Calculated properties

PBEsol on HSE06 geometries predicts that an O vacancy (charge +2; 1.8 Å into the amorphous HfO2 from the interface; nearest its centre are O at 1.8 Å, Hf at 2.2 Å and O at 2.4 Å) in a stack of bilayer of a-HfO₂ on top of a-InGaZnO₄ (remark: atoms' shifts narrowly missed their lab check; one small model of the interface) has an initial-state shift in the 1s binding energy of one oxygen atom caused by the defect centered 3.3 Å away of 0.30 eV, an initial-state shift in the 1s binding energy of one oxygen atom caused by the defect centered 3.4 Å away of 0.33 eV, an initial-state shift in the 1s binding energy of one oxygen atom caused by the defect centered 3.5 Å away of 0.45 eV, an initial-state shift in the 4f binding energy of one hafnium atom caused by the defect centered 3.6 Å away of 0.65 eV and an initial-state shift in the 4f binding energy of one hafnium atom caused by the defect centered 3.7 Å away of 0.32 eV.